| Crystal | Symmetry | Theory | Bulk modulus [GPa] | observed |
|---|---|---|---|---|
| antifluorite Mg2Ge | Fm-3m | vdW-DF-cx | 52 | bulk modulus 54.6 GPa (Voigt average from measured stiffnesses) |